DFT results

Calculations on a freestanding (101)-oriented ZrO$_2$ thin film 8 cation layers thick, cut from the ferroelectric orthorhombic Pca2_1 phase (polar axis: c, cell area: 37 Å², adsorbed H$_2$O: 2 per face, H⁺ moved from positive to negative face: 1) with r2SCAN+rVV10 (remark: not checked against measurements) yield a tensile (+) or compressive (−) surface stress along the cell's 5.06 Å axis of 0.39 N/m, a surface stress f$_⊥$ (perpendicular to the 5.06 Å cell edge, positive for tension) of 1.66 N/m and an unsigned shear surface stress along the cell's 5.06 Å side of 0.33 N/m.
With r2SCAN+rVV10, we obtain for a T-phase (P42/nmc) Hf$_{0.5}$Zr$_{0.5}$O$_2$ (001) film with 6 layers of metal ions and vacuum on both sides (Miller indices referred to a 3.6 × 3.6 × 5.2 Å cell, alternating Hf and Zr planes, 2 HCl adsorbed per 26 Å² cell on each surface) (remark: not checked against measurements) a tensile (+) or compressive (−) surface stress along the cell's 5.06 Å axis of -4.26 N/m, a surface stress f$_⊥$ (perpendicular to the 5.06 Å cell edge, positive for tension) of -4.20 N/m and an unsigned shear surface stress along the cell's 5.06 Å side of 0.30 N/m.